Simulation summary

HSE06 ΔSCF on r2SCAN+rVV10 geometries run on pristine (110) facet of rutile-type TiO2, surface Ti atom (bonded to 5 O, and to O of the adsorbate; 1.2 Å below the adsorbate-free surface's top heavy atom; one of 2 alike) beside reacted acetylacetone (enol) (split into C5H7O2 (on Ti) and H (on O)), coverage 0.87 per nm² (remark: its calibration, in a metal, may not carry over; other products may be lower; less sure, as electrons probably drifted into a level that the hole pulls down; less sure for a transition metal in a compound) finished: Ti 2p3/2 BE (vs. E_vac of the adsorbate-free surface, one-point calibration to experiment) = 464.32 eV